{"compound": "trigonal Ca10As6O24Se", "space_group": "P-3", "method": "r2SCAN", "C15 [GPa]": 0.7}
{"compound": "monoclinic RuSrO3", "space_group": "P21/m", "method": "r2SCAN", "C44 [GPa]": 75.0, "C55 [GPa]": 30.2, "C66 [GPa]": 73.2, "C15 [GPa]": 5.8, "C25 [GPa]": 4.8, "C35 [GPa]": 16.3}
{"compound": "orthorhombic AgTaO5Se", "space_group": "Pbcm", "method": "r2SCAN", "C11 [GPa]": 179, "C12 [GPa]": 41.3, "C13 [GPa]": 50.9, "C22 [GPa]": 110, "C23 [GPa]": 63.3, "C33 [GPa]": 190}
{"compound": "orthorhombic GaMgAg2F7", "space_group": "Imma", "method": "r2SCAN", "C44 [GPa]": 35.9, "C55 [GPa]": 29.0, "C66 [GPa]": 28.5}
{"compound": "triclinic V4MgO10", "space_group": "P-1", "method": "r²SCAN+U", "C11 [GPa]": 40.2, "C12 [GPa]": 23.9, "C13 [GPa]": 38.9, "C22 [GPa]": 164, "C23 [GPa]": 72.2, "C33 [GPa]": 195}
{"compound": "triclinic C10H11ClN2O2S", "space_group": "P-1", "method": "r²SCAN+rVV10", "C11 [GPa]": 16.9, "C12 [GPa]": 7.9, "C13 [GPa]": 5.9, "C22 [GPa]": 19.1, "C23 [GPa]": 8.2, "C33 [GPa]": 36.2}
{"compound": "triclinic Mo2FeLiO8", "space_group": "P-1", "method": "r²SCAN+U", "C24 [GPa]": -7.0, "C25 [GPa]": 2.0, "C26 [GPa]": -12.5, "C34 [GPa]": 6.3, "C35 [GPa]": 13.7, "C36 [GPa]": -13.9}
{"compound": "orthorhombic Al6PtIr5", "space_group": "Cmmm", "method": "r2SCAN", "C11 [GPa]": 397, "C12 [GPa]": 153, "C13 [GPa]": 196, "C22 [GPa]": 397, "C23 [GPa]": 196, "C33 [GPa]": 294}
{"compound": "tetragonal RhSrGeN", "space_group": "P4/nmm", "method": "r2SCAN", "C11 [GPa]": 145, "C12 [GPa]": 73.2, "C13 [GPa]": 84.2, "C33 [GPa]": 206, "C44 [GPa]": 56.4, "C66 [GPa]": 68.0}
{"compound": "tetragonal Cd4MgTe5", "space_group": "I-4m2", "method": "r²SCAN+rVV10", "C11 [GPa]": 63.6, "C12 [GPa]": 25.0, "C13 [GPa]": 36.2, "C33 [GPa]": 51.7, "C44 [GPa]": 19.2, "C66 [GPa]": 8.0}
{"compound": "triclinic SnFeF4", "space_group": "P-1", "method": "r²SCAN+U", "C44 [GPa]": 25.0, "C55 [GPa]": 20.4, "C66 [GPa]": 29.3, "C14 [GPa]": 1.2, "C15 [GPa]": 12.8, "C16 [GPa]": -7.0}
{"compound": "hexagonal Zn2MgSc", "space_group": "P63/mmc", "method": "r2SCAN", "C11 [GPa]": 136, "C12 [GPa]": 47.9, "C13 [GPa]": 25.5, "C33 [GPa]": 178, "C44 [GPa]": 45.6}